First-principles data

Formula, Space group, Theory, Atomic volume [Å³/atom]
orthorhombic Tb2Pd2In, #71, r2SCAN, 22.1